First-principles data

## Sc3GaO6 [R-3, No. 148]
derived from G₀W₀@HSE06 results
ΔE_g (G₀W₀ − HSE06): 1.32 eV

## ordered Mg0.5Hg0.5Se [Pmn2_1, No. 31]
derived from G₀W₀@HSE06 results
ΔE_g (G₀W₀ − HSE06): 0.44 eV

## Tl2ZrSe3 [P2_1/m, No. 11]
derived from G₀W₀@HSE06 results
ΔE_g (G₀W₀ − HSE06): 0.38 eV

## Zn4SeS3 [R3m]
derived from G₀W₀@HSE06 results
ΔE_g (G₀W₀ − HSE06): 0.65 eV

## BiInS3 [P2_1/m, No. 11]
derived from G₀W₀@HSE06 results
ΔE_g (G₀W₀ − HSE06): 0.20 eV

## Al4SnO7 [Pmn2_1, No. 31]
derived from G₀W₀@HSE06 results
ΔE_g (G₀W₀ − HSE06): 1.76 eV

## Ga2Si2O7 [C2/c, No. 15]
derived from G₀W₀@HSE06 results
ΔE_g (G₀W₀ − HSE06): 1.82 eV

## CaGeN2 [I-42d]
derived from G₀W₀@HSE06 results
ΔE_g (G₀W₀ − HSE06): 0.58 eV

## Bi12SnO20 [I23]
derived from G₀W₀@HSE06 results
ΔE_g (G₀W₀ − HSE06): 0.53 eV

## LaZrTa3O11 [P6_322, No. 182], start: HSE06
derived from G₀W₀@HSE06 results
ΔE_g (G₀W₀ − HSE06): 0.77 eV

## beta-Ca3Al2N4
derived from G₀W₀@HSE06 results
ΔE_g (G₀W₀ − HSE06): 0.96 eV